B2 WMo in Pm-3m, -4.5% uniaxial strain along [111] by LDA (VWN) → density of electronic states g(E) within roughly 0.2 eV on either side of the Fermi level 0.527 states/eV per atom
WMoSSe3 in P3m1 by GW (G₀W₀@PBE) → calculated direct gap Eg,dir 1.833 eV